Computed values

formula	system	theory	remark	result
the gas-phase reaction MoOCl4 + Si(OSiH3)3 → MoOCl3 + SiCl(OSiH3)3	second reactant: a molecular model of an E′ centre, which is a threefold Si with an unpaired electron; surface modeled: silica	ωB97X-D3(BJ)	-	reaction entropy change ΔS at 298 K and a pressure of 1 bar 13.8 J/(mol K)
reaction of SiH2ClF with HF to form SiH2F2 and HCl in the gas phase	-	ωB97X-D3(BJ)	-	reaction entropy change ΔS at 298 K and a pressure of 1 bar -4.7 J/(mol K); ΔZPE_rxn -3.6 kJ/mol
gas-phase protolysis WH2Cp2 + HN(CH3)2 → WH(N(CH3)2)Cp2 + H2	-	ωB97X-D3(BJ)	-	reaction entropy change ΔS at 298 K and a pressure of 1 bar -50.1 J/(mol K); ΔZPE_rxn -22.0 kJ/mol
Si(CH3)3 + HF abstraction channel of the gas-phase F + SiH(CH3)3 reaction	-	ωB97X-D3(BJ)	-	reaction entropy change ΔS at 298 K and a pressure of 1 bar 20.9 J/(mol K); ΔZPE_rxn 0.1 kJ/mol
gas-phase ligand exchange MoH2(EtCp)2 + Al(CH3)3 → MoH(EtCp)2(CH3) + AlH(CH3)2	-	ωB97X-D3(BJ)	-	reaction entropy change ΔS at 298 K and a pressure of 1 bar -10.6 J/(mol K); ΔZPE_rxn 2.4 kJ/mol
the gas-phase ligand exchange Rh(hfac)(CO)2 + SiH2Cl2 → RhH(CO)2 + SiHCl2OC(CF3)(CHC(CF3)(O))	hfac: hexafluoroacetylacetonate	ωB97X-D3(BJ)	-	reaction entropy change ΔS at 298 K and a pressure of 1 bar 36.3 J/(mol K); ΔZPE_rxn -6.0 kJ/mol
vapor-phase exchange reaction of MoF6 with SiH3N(CH3)2 yielding Mo(N(CH3)2)F5 and SiH3F	-	ωB97X-D3(BJ)	-	reaction entropy change ΔS at 298 K and a pressure of 1 bar 12.1 J/(mol K)
reaction of Ti(CH3O)F3 with CH3OH to form Ti(CH3O)2F2 and HF in the gas phase	-	ωB97X-D3(BJ)	-	reaction entropy change ΔS at 298 K and a pressure of 1 bar -3.0 J/(mol K); ΔZPE_rxn -7.2 kJ/mol
gas-phase reaction MoO2Br2 + Si(OH)3(Si(OH)3) → MoO2(Si(OH)3)Br + SiBr(OH)3	second reactant: a molecular model of an oxygen vacancy, which is an Si-Si bond; surface modeled: silica	ωB97X-D3(BJ)	a species has a lower, rearranged form	reaction entropy change ΔS at 298 K and a pressure of 1 bar 23.3 J/(mol K); ΔZPE_rxn -2.9 kJ/mol
reaction of PtCl2(CO)2 with HBr to form PtBrCl(CO)2 and HCl in the gas phase	-	ωB97X-D3(BJ)	-	reaction entropy change ΔS at 298 K and a pressure of 1 bar 3.7 J/(mol K); ΔZPE_rxn 0.5 kJ/mol
gas-phase oxidative addition Ir(MeCp) + Cl2 → Ir(MeCp)Cl2	-	ωB97X-D3(BJ)	-	reaction entropy change ΔS at 298 K and a pressure of 1 bar -170.4 J/(mol K); ΔZPE_rxn 10.5 kJ/mol
the gas-phase reaction Hf(CH3O)3Cp + C6H5OH → Hf(OC6H5)(CH3O)2Cp + CH3OH	second reactant: a molecular model of a phenolic hydroxyl; surface modeled: an oxidised carbon mask, or a resist	ωB97X-D3(BJ)	-	reaction entropy change ΔS at 298 K and a pressure of 1 bar -18.7 J/(mol K)
the gas-phase reaction Si(CH3)3(NHSi(CH3)3) + SiH3NHSiH3 → Si(CH3)3(N(SiH3)2) + Si(CH3)3(NH2)	second reactant: a molecular model of an imide bridge; surface modeled: silicon nitride	ωB97X-D3(BJ)	-	reaction entropy change ΔS at 298 K and a pressure of 1 bar 4.0 J/(mol K)
gas-phase ligand-exchange reaction Al(CH3)2Cl + SiH2I2 → Al(CH3)2I + SiH2ClI	-	ωB97X-D3(BJ)	-	reaction entropy change ΔS at 298 K and a pressure of 1 bar 6.1 J/(mol K); ΔZPE_rxn 0.9 kJ/mol
the gas-phase ligand exchange Mo(N(CH3)2)4 + Si2H6 → MoH(N(CH3)2)3 + CH3N(CH3)SiH2SiH3	-	ωB97X-D3(BJ)	-	reaction entropy change ΔS at 298 K and a pressure of 1 bar 65.7 J/(mol K); ΔZPE_rxn -3.5 kJ/mol
reaction of MoCl4 with HBr to form MoBrCl3 and HCl in the gas phase	-	ωB97X-D3(BJ)	-	reaction entropy change ΔS at 298 K and a pressure of 1 bar 8.4 J/(mol K); ΔZPE_rxn 0.8 kJ/mol
gas-phase reaction SiCl(CH3)3 + Si(OSiH3)3 → Si(CH3)3 + SiCl(OSiH3)3	second reactant: a molecular model of an E′ centre, which is a threefold Si with an unpaired electron; surface modeled: silica	ωB97X-D3(BJ)	-	reaction entropy change ΔS at 298 K and a pressure of 1 bar -7.3 J/(mol K)
gas-phase ligand-exchange reaction Co(CH2CHCH2)(CO)3 + BCl3 → CoCl(CO)3 + BCl2CH2CHCH2	-	ωB97X-D3(BJ)	-	reaction entropy change ΔS at 298 K and a pressure of 1 bar 69.2 J/(mol K); ΔZPE_rxn -9.7 kJ/mol
gas-phase oxidative addition of CH3CH2I to IrCl(CO)3 to form Ir(C2H5)ClI(CO)3	-	ωB97X-D3(BJ)	-	reaction entropy change ΔS at 298 K and a pressure of 1 bar -181.2 J/(mol K); ΔZPE_rxn 5.0 kJ/mol
gas-phase abstraction Ir(EtCp)(CO)2 + Cl → Ir(cyclo[C(CH2CH2)CHCHCHCH])(CO)2 + HCl	-	ωB97X-D3(BJ)	-	reaction entropy change ΔS at 298 K and a pressure of 1 bar 29.8 J/(mol K); ΔZPE_rxn -21.9 kJ/mol
protonolysis reaction Ga(CH3)3 + CH3CH(CH3)OH → Ga(CH3CH(CH3)O)(CH3)2 + CH4 in the gas phase	-	ωB97X-D3(BJ)	-	reaction entropy change ΔS at 298 K and a pressure of 1 bar -32.8 J/(mol K); ΔZPE_rxn -0.1 kJ/mol
gas-phase protolysis MoO2(acac)2 + (CH3)3CNH2 → MoO2((CH3)3CNH)(acac) + Hacac	Hacac: acetylacetone (enol), acac: acetylacetonate	ωB97X-D3(BJ)	-	reaction entropy change ΔS at 298 K and a pressure of 1 bar 20.2 J/(mol K); ΔZPE_rxn -0.7 kJ/mol
reaction of B(CH3)3 with CH3CH2OH to form B(CH3)2(OCH2CH3) and CH4 in the gas phase	-	ωB97X-D3(BJ)	-	reaction entropy change ΔS at 298 K and a pressure of 1 bar -30.4 J/(mol K); ΔZPE_rxn 1.7 kJ/mol
the gas-phase protolysis TiHF3 + H2 → TiH2F2 + HF	-	ωB97X-D3(BJ)	-	reaction entropy change ΔS at 298 K and a pressure of 1 bar 26.2 J/(mol K); ΔZPE_rxn 6.8 kJ/mol